Calculated properties

Formula  Symmetry  Method  Result
Tl3Mn2GeCl9  P-3m1  r2SCAN+U+rVV10  mean Bader basin volume V_Bader of Tl 32.0 Å3; mean Bader basin volume V_Bader of Mn 10.7 Å3; mean Bader basin volume V_Bader of Ge 14.8 Å3; mean Bader basin volume V_Bader of Cl 28.2 Å3
V₂GaS₄  Imm2  r²SCAN  mean Bader basin volume V_Bader of Ga 21.5 Å3; mean Bader basin volume V_Bader of V 9.1 Å3; mean Bader basin volume V_Bader of S 22.8 Å3
LaO(NO3)  Pmmn  r²SCAN  mean Bader basin volume V_Bader of La 18.4 Å3; mean Bader basin volume V_Bader of N 6.0 Å3; mean Bader basin volume V_Bader of O 13.2 Å3
Ti7V6  R-3m  r²SCAN  mean Bader basin volume V_Bader of Ti 13.9 Å3; mean Bader basin volume V_Bader of V 17.4 Å3
Y6Cu2S  P21/c  r²SCAN  mean Bader basin volume V_Bader of Y 22.9 Å3; mean Bader basin volume V_Bader of Cu 35.8 Å3; mean Bader basin volume V_Bader of S 26.2 Å3
Pt2RhSe6  C2/m  r2SCAN+rVV10  mean Bader basin volume V_Bader of Pt 17.9 Å3; mean Bader basin volume V_Bader of Rh 15.5 Å3; mean Bader basin volume V_Bader of Se 21.6 Å3
C₁₉H₁₅NO₂S  P1̄  r2SCAN+rVV10  mean Bader basin volume V_Bader of C 10.8 Å3; mean Bader basin volume V_Bader of H 6.9 Å3; mean Bader basin volume V_Bader of O 18.7 Å3; mean Bader basin volume V_Bader of N 11.6 Å3; mean Bader basin volume V_Bader of S 5.8 Å3
Hf3ZrNi2  Fmm2  r²SCAN  mean Bader basin volume V_Bader of Hf 18.1 Å3; mean Bader basin volume V_Bader of Zr 17.2 Å3; mean Bader basin volume V_Bader of Ni 17.8 Å3
CaPt2Zn  R-3m  r²SCAN  mean Bader basin volume V_Bader of Ca 13.2 Å3; mean Bader basin volume V_Bader of Pt 22.9 Å3; mean Bader basin volume V_Bader of Zn 12.7 Å3
Ti6FeRh  I4/mmm  r²SCAN  mean Bader basin volume V_Bader of Ti 14.1 Å3; mean Bader basin volume V_Bader of Fe 17.6 Å3; mean Bader basin volume V_Bader of Rh 22.4 Å3
Ba4Rh2AgZn  P-6m2  r2SCAN+rVV10  mean Bader basin volume V_Bader of Ba 47.5 Å3; mean Bader basin volume V_Bader of Rh 30.6 Å3; mean Bader basin volume V_Bader of Ag 25.4 Å3; mean Bader basin volume V_Bader of Zn 22.0 Å3
RbNa2Fe3(P2O7)2Cl  C2/c  r2SCAN+U  mean Bader basin volume V_Bader of Rb 25.9 Å3; mean Bader basin volume V_Bader of Na 8.6 Å3; mean Bader basin volume V_Bader of Fe 10.5 Å3; mean Bader basin volume V_Bader of P 2.8 Å3; mean Bader basin volume V_Bader of O 15.2 Å3; mean Bader basin volume V_Bader of Cl 26.2 Å3
RbPO3  Cmcm  r²SCAN  mean Bader basin volume V_Bader of Rb 28.3 Å3; mean Bader basin volume V_Bader of P 2.9 Å3; mean Bader basin volume V_Bader of O 19.0 Å3
PuCaLiO₅  C2/c  r2SCAN+U  mean Bader basin volume V_Bader of Li 3.0 Å3; mean Bader basin volume V_Bader of Ca 13.3 Å3; mean Bader basin volume V_Bader of Pu 13.0 Å3; mean Bader basin volume V_Bader of O 16.2 Å3
RhScCa₂O₆  P2₁/c  r²SCAN  mean Bader basin volume V_Bader of Ca 11.5 Å3; mean Bader basin volume V_Bader of Sc 8.1 Å3; mean Bader basin volume V_Bader of Rh 10.0 Å3; mean Bader basin volume V_Bader of O 12.8 Å3
Na₂K₄AsP  P6̄m2  r2SCAN+rVV10  mean Bader basin volume V_Bader of K 24.4 Å3; mean Bader basin volume V_Bader of Na 13.3 Å3; mean Bader basin volume V_Bader of As 62.0 Å3; mean Bader basin volume V_Bader of P 59.3 Å3
ZrY₅N₆  C2/m  r²SCAN  mean Bader basin volume V_Bader of Y 12.9 Å3; mean Bader basin volume V_Bader of Zr 11.7 Å3; mean Bader basin volume V_Bader of N 15.5 Å3
Al₃Ga₂Ag  C2/m  r²SCAN  mean Bader basin volume V_Bader of Ag 20.3 Å3; mean Bader basin volume V_Bader of Ga 19.4 Å3; mean Bader basin volume V_Bader of Al 13.3 Å3
MgSrBaTeO₆  F4̄3m  r²SCAN  mean Bader basin volume V_Bader of Ba 20.5 Å3; mean Bader basin volume V_Bader of Sr 16.5 Å3; mean Bader basin volume V_Bader of Mg 4.6 Å3; mean Bader basin volume V_Bader of Te 8.1 Å3; mean Bader basin volume V_Bader of O 13.3 Å3
GaAu₃Y₂  Pmm2  r²SCAN  mean Bader basin volume V_Bader of Y 15.3 Å3; mean Bader basin volume V_Bader of Au 25.8 Å3; mean Bader basin volume V_Bader of Ga 19.3 Å3
Cs4Y3PaS8  R-3m  r2SCAN+rVV10  mean Bader basin volume V_Bader of Cs 35.0 Å3; mean Bader basin volume V_Bader of Y 14.9 Å3; mean Bader basin volume V_Bader of Pa 21.0 Å3; mean Bader basin volume V_Bader of S 31.7 Å3
C₁₅H₁₄F₂O₃S  P1̄  r2SCAN+rVV10  mean Bader basin volume V_Bader of C 9.7 Å3; mean Bader basin volume V_Bader of H 6.4 Å3; mean Bader basin volume V_Bader of O 16.5 Å3; mean Bader basin volume V_Bader of S 5.4 Å3; mean Bader basin volume V_Bader of F 14.6 Å3
Al₃PdIr₂Zr₂Hf  Amm2  r²SCAN  mean Bader basin volume V_Bader of Hf 13.5 Å3; mean Bader basin volume V_Bader of Zr 13.6 Å3; mean Bader basin volume V_Bader of Ir 29.3 Å3; mean Bader basin volume V_Bader of Pd 28.7 Å3; mean Bader basin volume V_Bader of Al 9.2 Å3
ThBa₃Te₇  Imm2  r2SCAN+rVV10  mean Bader basin volume V_Bader of Ba 28.9 Å3; mean Bader basin volume V_Bader of Th 23.1 Å3; mean Bader basin volume V_Bader of Te 44.4 Å3
DyAg(C₂O₄)(SO₄)·H₂O  C2/m  r2SCAN+rVV10  mean Bader basin volume V_Bader of Ag 19.5 Å3; mean Bader basin volume V_Bader of Dy 12.9 Å3; mean Bader basin volume V_Bader of H 1.7 Å3; mean Bader basin volume V_Bader of C 4.6 Å3; mean Bader basin volume V_Bader of S 3.5 Å3; mean Bader basin volume V_Bader of O 15.2 Å3
CH₆Cl₃PZn  P1  r2SCAN+rVV10  mean Bader basin volume V_Bader of Zn 12.1 Å3; mean Bader basin volume V_Bader of C 13.4 Å3; mean Bader basin volume V_Bader of P 8.2 Å3; mean Bader basin volume V_Bader of H 7.4 Å3; mean Bader basin volume V_Bader of Cl 31.8 Å3
Ti₃ZrSb₂P₂  P3m1  r²SCAN  mean Bader basin volume V_Bader of Zr 14.5 Å3; mean Bader basin volume V_Bader of Ti 10.6 Å3; mean Bader basin volume V_Bader of Sb 29.5 Å3; mean Bader basin volume V_Bader of P 22.7 Å3
Rb3NaAg2Sb2  Pm  r2SCAN+rVV10  mean Bader basin volume V_Bader of Rb 30.2 Å3; mean Bader basin volume V_Bader of Na 13.3 Å3; mean Bader basin volume V_Bader of Ag 32.5 Å3; mean Bader basin volume V_Bader of Sb 53.1 Å3
RhBiS₂  P3m1  r2SCAN+rVV10  mean Bader basin volume V_Bader of Bi 29.9 Å3; mean Bader basin volume V_Bader of Rh 13.7 Å3; mean Bader basin volume V_Bader of S 20.0 Å3
Ru₂Cr₂N  R3̄m  r²SCAN  mean Bader basin volume V_Bader of Cr 8.9 Å3; mean Bader basin volume V_Bader of Ru 14.9 Å3; mean Bader basin volume V_Bader of N 8.6 Å3
Sr₂KF₆  Immm  r²SCAN  mean Bader basin volume V_Bader of K 19.6 Å3; mean Bader basin volume V_Bader of Sr 16.5 Å3; mean Bader basin volume V_Bader of F 16.3 Å3
MgInAlO4  P4122  r²SCAN  mean Bader basin volume V_Bader of Mg 4.5 Å3; mean Bader basin volume V_Bader of In 13.8 Å3; mean Bader basin volume V_Bader of Al 3.2 Å3; mean Bader basin volume V_Bader of O 13.5 Å3